Computed values

RbO2Cl in Cmcm (using the KO2Cl cell parameters) was studied in AK13, where its mean high-frequency relative permittivity equals 2.384 and its mean long-wavelength refractive index equals 1.544.

Within r²SCAN+D4, BeCu2Br4 in I-42m is found to have a mean high-frequency relative permittivity of 3.969, a mean long-wavelength refractive index of 1.992 and a birefringence (ne − no) of -0.010.

Within r²SCAN+D3(BJ)-ATM, MgIn2GeO6 in R3 is found to have a mean high-frequency relative permittivity of 3.965, a mean long-wavelength refractive index of 1.991 and a birefringence (ne − no) of -0.055.

Within PBEsol, SrGa2Ge2O8 in P-3 is found to have a mean high-frequency relative permittivity of 3.060, a mean long-wavelength refractive index of 1.749 and a birefringence (ne − no) of -0.001.